First-principles data

Within r2SCAN+rVV10//rev-vdW-DF2, CCCHCHCC adsorbed on the Mo(111) surface (remark: the same calculation in rev-vdW-DF2 missed its lab check) is found to have an E_f (vs. CH₄(g), H₂(g)) of 5.48 eV.
Within RPBE//rev-vdW-DF2, cyclo-C(CH₂CH₃)CH₂CH₂CHCH adsorbed on Ru(0001) (remark: the same calculation in rev-vdW-DF2 missed its lab check) is found to have an E_f (vs. CH₄(g), H₂(g)) of 7.29 eV.
Within RPBE//rev-vdW-DF2, Mo(NH3)Cp adsorbed on Mo/N-terminated β-Mo2N(001) (remark: the same calculation in rev-vdW-DF2 missed its lab check) is found to have a formation energy w.r.t. Mo(s) + CH₄(g) + NH₃(g) + H₂(g) of 6.62 eV.
an interstitial N2 molecule in amorphous In-Ga-Zn oxide (In:Ga:Zn = 2:3:1) (at a site beside a void where it rests at charge 0 as an N2 molecule, with N bonded to no metal, and N bonded to no metal, Fermi level at the conduction band minimum, against N2 gas) was studied in HISS (remark: a learned potential made the glass; not checked against measurements; without dispersion; one site in one model), where its ΔE_f (charge 0) equals 1.19 eV.
an N vacancy near the interface of Si₃N₄ deposited on the polar faces of GaN (1.4 Å inside the a-Si₃N₄ layer, measured from interface 2 with the N-face (000-1) of GaN, site bonded to 3 Si atoms, with the Fermi level at the GaN VBM and the N₂ molecule as the chemical-potential reference) was studied in hybrid DFT (HSE06) (remark: one site in one model; not converged with the cell's size; not checked against measurements), where its ΔE_f, charge state -1 equals 5.51 eV.
surface-bound SiF₂I on silicon-terminated NbSi₂(10-12) was studied in rev-vdW-DF2 (remark: this method missed its lab check; some starts fell apart, so it may be short-lived), where its formation energy relative to HF(g), SiH₄(g), HI(g) and H₂(g) equals -4.23 eV.
an O vacancy binding two H atoms in amorphous In-Ga-Zn-O (In:Ga:Zn = 1:4:1) (averaged over sites, Fermi level at E_C, chemical potentials from ½O₂ and ½H₂) was studied in HSE06 (relaxed in HSE06) (remark: a learned potential made the glass; not checked against measurements), where its ΔE_f (charge +2) equals 3.72 eV and its ΔE_f (charge 0) equals 4.01 eV.
Within RPBE//rev-vdW-DF2, CCHCH₂CH(O)CHC adsorbed on the W(110) surface (remark: the same calculation in rev-vdW-DF2 missed its lab check) is found to have an E_f [CH₄(g)/H₂O(g)/H₂(g) reference] of 5.92 eV.
Within DD-PBE0, a water molecule taken up intact or as two OH groups by a loosely packed amorphous InGaZnO₄ network of density 5.24 g/cm³ (at a site beside a void where it rests at charge 0 as two hydroxyls, with O bonded to Zn at 2.04 Å, In at 2.15 Å, In at 2.61 Å, and O bonded to Zn at 1.90 Å, Zn at 2.00 Å, Fermi level at the conduction band minimum, against water vapour) (remark: a learned potential made the glass; not checked against measurements, and a related check on crystals missed; without dispersion; one site in one model) is found to have a ΔE_f (charge 0) of -1.27 eV.
the CH₃NH adsorbate on (021)-oriented C49 TiSi₂ terminated by its Si plane (lattice constants a < c < b) was studied in optB88-vdW//rev-vdW-DF2 (remark: the same calculation in rev-vdW-DF2 missed its lab check), where its E_f [CH₄(g)/NH₃(g)/H₂(g) reference] equals -0.52 eV.
Sc(CH3C(O)CHC(CH2)O) adsorbed on Sc/Si-terminated ScSi(010) (axes c < a < b) was studied in optB88-vdW//rev-vdW-DF2 (remark: the same calculation in rev-vdW-DF2 missed its lab check), where its formation energy w.r.t. Sc(s) + CH₄(g) + H₂O(g) + H₂(g) equals 1.52 eV.
Within RPBE//rev-vdW-DF2, SiH₂CH₂CHCH₂* on Si-terminated IrSi(011) (setting with b < a < c) (remark: the same calculation in rev-vdW-DF2 missed its lab check) is found to have an E_f [CH₄(g)/SiH₄(g)/H₂(g) reference] of 2.23 eV.